Simulation summary

| crystal | space group | system | functional | result | measured |
|---|---|---|---|---|---|
| tantalum nickel silicide TaNiSi | F-43m, no. 216 | (110) facet, 4.0 Å slab | PBE | work function 4.43 eV | - |
| tantalum niobium oxide TaNbO5 | Pmn2_1, no. 31 | (100) facet, 7.7 Å slab | PBE | surface energy 0.59 J/m² | - |
| fcc copper | - | - | PBEsol | density of states within about 0.4 eV of the Fermi level 0.336 states/eV per atom; shear modulus (Hill average) 55.47 GPa; Young's modulus (Hill average) 149.8 GPa; elastic constant C11 202.5 GPa; elastic constant C12 149.3 GPa; elastic constant C44 90.34 GPa | shear modulus = 44 GPa (fcc), Young's modulus = 124 GPa (wire), C11 = 168.3 GPa (single crystal, 298 K), C12 = 122.1 GPa (fcc), C44 = 75.5 GPa (fcc, single crystal, 298 K) |
| Sn3S2Se4 | Cm, no. 8 | 2D slab, thickness of 2 layers | LDA | computed smallest direct gap 0.572 eV | - |
| (110) chalcopyrite magnesium silicon nitride surface | - | 8.1 Å slab | MACE-MPA-0 (machine-learned potential) | surface energy 2.26 J/m² | - |
| PtNi3Al4 | Cmmm | - | PET-OMat-S (machine-learned potential) | bulk modulus 164 GPa | - |
| Co-Cu compound Co2Cu | I4/mmm, no. 139 | - | MEAM (force field) | lowest optical phonon at the zone centre (negative if imaginary) 160.1 cm⁻¹ | - |
| ordered PbS0.5Se0.5 | P4/nmm, no. 129 | - | PBEsol | volume 27.1 Å³ per atom | - |
| (0001) 4H-germanium surface | P6_3/mmc, no. 194 | 19.7-Å-thick slab passivated with hydrogen | HSEsol | computed smallest direct gap 0.720 eV | - |
| Y2CaSe4 | Fd-3m | - | HSE06@PBE | computed band gap 3.17 eV | - |
| Zn3CS | R32, no. 155 | - | PBE | computed widest gap near the Fermi level 1.599 eV; computed gap between filled and empty levels 1.599 eV | - |
| ordered Na0.5Li0.5CrF4 | Immm, no. 71 | - | MACE-MPA-0+D3(BJ) (machine-learned potential) | bulk modulus 49 GPa | - |
| (100) ordered AlP0.2As0.8 surface | Imm2, no. 44 | 4.0 Å slab | PBEsol | ionization energy 5.73 eV | - |
| molybdenum rhenium tin sulfide MoReSn2S8 | Pmm2, no. 25 | - | rev-vdW-DF2 | lattice constant a 3.319 Å; lattice constant b 11.95 Å; lattice constant c 6.267 Å | - |
| (11-20) Al2NP surface | P3m1, no. 156 | 5.2 Å slab | r²SCAN | ionization energy 5.59 eV | - |
| zinc-blende TlBi | - | - | SevenNet-l3i5 (machine-learned potential) | formation energy 0.18 eV per atom | - |
| GaAl4As5 | I-4 | - | PBEsol | bulk modulus 72 GPa | - |
| MnFe2Co2 | Immm | (001) surface, 18.4 Å film | r²SCAN+rVV10 | magnetic moment 2.41 μB per atom | - |
| W2MoS3Se3 | Cm | sheet, 2 layers | PBE+D3(BJ) | computed smallest direct gap 1.403 eV | - |
| ordered W0.5Mo0.5SeTe | P-6m2, no. 187 | neutral vacancy on the selenium sublattice (V_Se), 24-atom host supercell, chemical potentials taken from the elemental phases | rev-vdW-DF2 | formation energy 3.66 eV | - |
| (110) ordered Na0.5Li0.5AlSe2 surface | C222_1, no. 20 | 13.2 Å slab | HSE06@PBE | electron affinity 2.68 eV | - |
| ordered In0.2Ga0.2Al0.6As | Imm2, no. 44 | - | PBEsol | electron effective mass 0.07 electron masses | - |
| r-BN | R3m | sheet, 1 layer | PBEsol | ionization energy 5.91 eV | - |
| MgO | Fm-3m | (001) surface, 12.5 Å film | PBE | ionization energy 5.15 eV | MgO (Fm-3m): ionisation energy = 6.7 eV (MIES) |
| (11-20) α-germanium(II) telluride surface | - | 6.2 Å slab | HSE06@PBE | ionization energy 4.90 eV | - |
| In2PSb | R3m | (11-20) surface, 4.4 Å film | PBEsol | ionization energy 5.09 eV | - |
| lutetium gallium oxide LuGaO3 | C2/m, no. 12 | (001) facet, 11.9 Å slab | PBEsol | electron affinity 4.83 eV | - |
| ordered In0.8Al0.2As0.4Sb0.6 | R3m, no. 160 | - | r²SCAN | formation energy -0.28 eV per atom | - |
| tantalum niobium carbide Ta2NbC3 | I4/mmm, no. 139 | - | SevenNet-0 (machine-learned potential) | elastic constant C44 91.99 GPa | - |
| GaSbP6 | R3m, no. 160 | - | PBEsol | lattice constant a 7.267 Å; lattice constant c 9.821 Å; density 4.185 g/cm³; mean distance to the nearest neighbour 2.318 Å; shortest distance between two atoms 2.237 Å | - |
| barium strontium oxide BaSr2O3 | P-3m1, no. 164 | neutral vacancy on the strontium sublattice (V_Sr), simulation box of 24 atoms | PBE | net spin moment of the cell 2 μB; largest spin moment on one atom 0.194 μB | - |
| (001) rutile germanium(IV) oxide surface | - | 5.8 Å slab | HSE06@PBE | electron affinity 5.29 eV | - |